Ca2IrNiO6 in P21/c, (1 0 -2) slab / r²SCAN / γ_surf: 1.30 J m-2
CuZn2InSe4 in I-4, (103) surface / r2SCAN+rVV10 / γ_surf: 0.65 J m-2
BeP2Zr3 in Pnma, (0 1 3) slab / r2SCAN+rVV10 / γ_surf: 1.94 J m-2
Ti3B2 in P4/mbm, (301) surface / PBEsol / γ_surf: 2.81 J m-2
Be2Th in P6/mmm, (10-11) slab / r2SCAN+rVV10 / γ_surf: 1.13 J m-2
Fe7Ga3 in C2/m, (100) surface / r²SCAN / γ_surf: 1.81 J m-2
Sr2NiCu in P63/mmc, (0001) surface, no spin / r2SCAN+rVV10 / γ_surf: 0.36 J m-2
CaCd2Hg in Cmcm, (0 0 1) slab / r²SCAN / γ_surf: 0.68 J m-2
Ni5RuSc6 in Cmmm, (1 3 2) slab, spin polarisation off / r²SCAN / γ_surf: 1.54 J m-2
AgC3N5O5 in P21/c, (1 0 -2) slab / r²SCAN / γ_surf: 0.14 J m-2
AuCu16Hg8S8Si7Te24 in P1, (0 0 1) slab / r2SCAN+rVV10 / γ_surf: 0.51 J m-2
Ga3InSe4 in P63mc, (11-20) slab / r2SCAN+rVV10 / γ_surf: 0.78 J m-2
Pd2Sb in Cmc21, (110) surface / r²SCAN / γ_surf: 0.95 J m-2
C2TaTi3 in R-3m, (0001) slab / r²SCAN / γ_surf: 2.05 J m-2
SnTi6Zn in P-6m2, (10-10) slab / PBEsol / γ_surf: 1.89 J m-2
Al3TcZr2 in P63/mmc, (11-20) slab / r²SCAN / γ_surf: 1.96 J m-2